Calculated properties

At the HSE06 level, Sr_Hf in ferroelectric orthorhombic HfO2 (charge -1, spin 1/2, about C1 symmetry, nucleus: Hf with 7 O at 2.02 to 2.27 Å, 4.0 Å from the atom with the most spin) (remark: this charge is never the stable one; the electron may be partly the host's own; the isotropic part lacks core polarization) shows a Hf-177 isotropic HFCC of 17.0 MHz and an axial part (A∥ − A_iso)/2 of the ¹⁷⁷Hf hyperfine tensor of 4.78 MHz.